formula; space group; case; theory; remark; strain normal to the (0001) plane [%]
LaSb5O12; No. 166; under biaxial strain of +2.4% in the (0001) plane; DFT-PBEsol; -; -1.514
ScBi2FeO6; No. 146; under biaxial strain of +2% in the (0001) plane; DFT-PBEsol; not the ground state; -1.507